arsenopyrite FeAsS, electron carriers by r2SCAN + SOC (remark: The undoped crystal's own electrons and holes change the coefficient by 10 μV/K or more up to 10¹⁸ per cm³ at 600 K and up to 10¹⁹ at 900 K, and the second set's often at heavier doping and lower temperature too. Those values hang on the gap, and on giving electrons and holes the same relaxation time. r2SCAN usually makes a gap too narrow) → maximum power factor divided by relaxation time at 300 K 9.0 ×10¹⁰ W/(m K² s), maximum power factor divided by relaxation time at 600 K 27 ×10¹⁰ W/(m K² s), maximum power factor divided by relaxation time at 900 K 41 ×10¹⁰ W/(m K² s)
ordered ScSe0.2S0.8 [R-3m] by r2SCAN meta-GGA → Drude plasma frequency 4.9 eV, root-mean-square Fermi velocity 0.54 ×10⁶ m/s, logarithmic moment ωln of the Eliashberg function 16 meV, ħω̄_2 19 meV, λ⟨ω²⟩ 320 meV², λ-weighted median phonon energy 16 meV